Calculations on the protolysis of V(N(CH3)2)4 by CH3OH in the gas phase, giving V(N(CH3)2)3(CH3O) and HN(CH3)2 with r2SCAN-D4//ωB97X-D3(BJ) (remark: the same calculation in ωB97M-V missed its lab check on activation energies) yield a H(TS) − H(separated reactants) at 298 K on the doublet (S = 1/2) surface of 1.5 kJ/mol.
Calculations on the gas-phase protolysis IrF6 + CH3CH2OH → Ir(CH3CH2O)F5 + HF with r2SCAN-D4//ωB97X-D3(BJ) (remark: the same calculation in ωB97M-V missed its lab check on activation energies; strong spin-orbit coupling is left out) yield an enthalpic barrier on the quartet potential energy surface at 298 K with respect to infinitely separated reactants of 119.5 kJ/mol.
With r2SCAN-D4//ωB97X-D3(BJ), we obtain for the gas-phase oxidative addition Rh(Me-amd)(CO)2 + SiH2Cl2 → Rh(Me-amd)(SiH2Cl)Cl(CO)2 (Me-amd: N,N'-dimethylacetamidinate) (remark: the same calculation in ωB97M-V missed its lab check on activation energies; a lower saddle may exist) an enthalpy of the singlet transition state relative to the separated reactants at 298 K of 63.2 kJ/mol.
Calculations on the gas-phase ligand exchange SnH(CH3)3 + BH3 → SnH2(CH3)2 + BH2CH3 with PBE0-D3(BJ)//ωB97X-D3(BJ) (remark: not checked against measurements) yield an enthalpy of the singlet transition state relative to the separated reactants at 298 K of 10.2 kJ/mol.
With ωB97M-V//ωB97X-D3(BJ), we obtain for the gas-phase protolysis GeHI3 + HI → GeI4 + H2 (remark: this method missed its lab check on activation energies) an enthalpy of the singlet transition state relative to the separated reactants at 298 K of 182.4 kJ/mol.
Calculations on the gas-phase protolysis Si(CH3)(N(CH3)2)(OCH3)2 + CH3OH → Si(N(CH3)2)(OCH3)3 + CH4 with r2SCAN-D4//ωB97X-D3(BJ) (remark: the same calculation in ωB97M-V missed its lab check on activation energies) yield an enthalpy of the singlet transition state relative to the separated reactants at 298 K of 144.7 kJ/mol.
With ωB97M-V//ωB97X-D3(BJ), we obtain for the gas-phase protolysis HfCl3I + HI → HfCl2I2 + HCl (remark: this method missed its lab check on activation energies) an enthalpy of the singlet transition state relative to the separated reactants at 298 K of 42.3 kJ/mol.
With ωB97M-V//ωB97X-D3(BJ), we obtain for gas-phase ligand exchange between MoI4 and SiCl4 to form MoClI3 and SiCl3I (remark: not checked against measurements) an activation enthalpy at 298 K relative to the separated reactants on the triplet surface of 106.6 kJ/mol.
With r2SCAN-D4//ωB97X-D3(BJ), we obtain for the gas-phase conversion of B(CH3)2(NH2) to B(CH3)(NH2)2 via protonolysis by NH3 with release of CH4 (remark: the same calculation in ωB97M-V missed its lab check on activation energies) an enthalpy of the singlet transition state relative to the separated reactants at 298 K of 152.3 kJ/mol.
Calculations on the gas-phase protolysis Hf(N(CH3)2)3Cp + CH3OH → Hf(N(CH3)2)3(CH3O) + CpH with r2SCAN-D4//ωB97X-D3(BJ) (remark: the same calculation in ωB97M-V missed its lab check on activation energies; part of the path wasn't followed, so the barrier may be higher) yield an enthalpy of the singlet transition state relative to the separated reactants at 298 K of 29.7 kJ/mol.
Calculations on the gas-phase conversion of SiCl4 to SiCl3OCH2CH3 via protonolysis by CH3CH2OH with release of HCl with ωB97M-V//ωB97X-D3(BJ) (remark: this method missed its lab check on activation energies; part of the path wasn't followed, so the barrier may be higher) yield an enthalpy of the singlet transition state relative to the separated reactants at 298 K of 57.3 kJ/mol.
Calculations on the gas-phase conversion of WClF5 to WCl2F4 via protonolysis by HCl with release of HF with PBE0-D3(BJ)//ωB97X-D3(BJ) (remark: the same calculation in ωB97M-V missed its lab check on activation energies) yield an enthalpy of the singlet transition state relative to the separated reactants at 298 K of 96.9 kJ/mol.
With CCSD(T)//ωB97X-D3(BJ), we obtain for the gas-phase conversion of SiH3N(CH3)2 to SiH3OCH(CH3)2 via protonolysis by CH3CH(CH3)OH with release of HN(CH3)2 (remark: the same calculation in ωB97M-V missed its lab check on activation energies) an enthalpy of the singlet transition state relative to the separated reactants at 298 K of 53.2 kJ/mol.
Calculations on the gas-phase silylation GaF3 + SiHCl3 → Ga(SiCl3)F2 + HF with PW6B95-D3(BJ)//ωB97X-D3(BJ) (remark: not checked against measurements) yield an enthalpy of the singlet transition state relative to the separated reactants at 298 K of 124.9 kJ/mol.
With PW6B95-D3(BJ)//ωB97X-D3(BJ), we obtain for the gas-phase conversion of Ta(CH3)3Cl2 to Ta(CH3)3BrCl via protonolysis by HBr with release of HCl (remark: the same calculation in ωB97M-V missed its lab check on activation energies) an enthalpy of the singlet transition state relative to the separated reactants at 298 K of 45.0 kJ/mol.
Calculations on the gas-phase conversion of GaF3 to Ga(PH2)F2 via protonolysis by PH3 with release of HF with CCSD(T)//ωB97X-D3(BJ) (remark: the same calculation in ωB97M-V missed its lab check on activation energies; its basis overbinds saddles with such heavy atoms, so the barrier is probably too low) yield an enthalpy of the singlet transition state relative to the separated reactants at 298 K of 41.4 kJ/mol.